Calculated properties

Q: What does r2SCAN+rVV10 give for C14H12O8Zn2 (I41/a)?
A: The conduction-band effective mass is 4.90 m0.

Q: What does r2SCAN give for Al3 F12 Fr2 Na1 (R-3m)?
A: The conduction-band effective mass is 0.46 m0.